First-principles data

With HSE06, we obtain for In₃GaAsPSb₂ in Cm an energy of formation of -0.27 eV/atom.
Calculations on the rubidium gold sulfide RbAuS in Cmcm with r2SCAN yield an energy of formation of -0.90 eV/atom.
With PET-OMAD-S (machine-learned potential), we obtain for Si₅CGe₄ in I4̄m2 an energy of formation of 0.18 eV/atom.
Calculations on Zn₃InAlSe₃S₃ in P1 with PET-OMat-S (machine-learned potential) yield an energy of formation of -0.75 eV/atom.